Computed values

DFT (r2SCAN) run on Cu₃Ni (space group Pm-3m), (111) surface, film thickness 4.1 Å (remark: doubtful: it includes the strain energy of another functional's geometry) finished: surface energy σ = 1.74 J m⁻²
DFT (r2SCAN) run on SiGeO4 (space group P-421m), (100) surface, 8.7 Å film (remark: doubtful: it includes the strain energy of another functional's geometry) finished: surface energy σ = 1.26 J m⁻²
PET-OMat-S (machine-learned potential) run on zincblende GaBi (space group F-43m), (110) surface, film thickness 9.0 Å finished: surface energy σ = 0.31 J m⁻²
MACE-MPA-0 (machine-learned potential) run on ZrCoH3 (space group Cmcm), (100) surface, 5.3 Å film finished: surface energy σ = 1.71 J m⁻²
DFT (PBEsol) run on PtNiGe (space group Pmmn), (100) surface, 7.0 Å film finished: surface energy σ = 1.44 J m⁻²
DFT (PBEsol) run on monoclinic CaC₂-II, (010) surface, film thickness 8.2 Å finished: surface energy σ = 0.92 J m⁻²
DFT (PBEsol) run on L11 PtAg (space group R-3m), (11-20) surface, 9.7 Å film finished: surface energy σ = 1.81 J m⁻²
PET-OMAD-S (machine-learned potential) run on 4H-Cu, (0001) surface, film thickness 14.5 Å finished: surface energy σ = 1.63 J m⁻² [experiment: Cu (Fm-3m): mean surface energy 1.67 J/m² (near melting point)]
DFT (PBE) run on PdNi (space group R-3m), (11-20) surface, film thickness 6.7 Å finished: surface energy σ = 1.67 J m⁻²
SCAN run on B3 AlSb, (110) surface, film thickness 4.4 Å (remark: doubtful: it includes the strain energy of another functional's geometry) finished: surface energy σ = 0.57 J m⁻²
DFT (PBE) run on InAlPAs (space group P3m1), (11-20) surface, film thickness 10.3 Å finished: surface energy σ = 0.45 J m⁻²
DFT (PBEsol) run on Te₂GeO₆ (space group P2₁/c), (010) surface, film thickness 6.9 Å finished: surface energy σ = 0.50 J m⁻²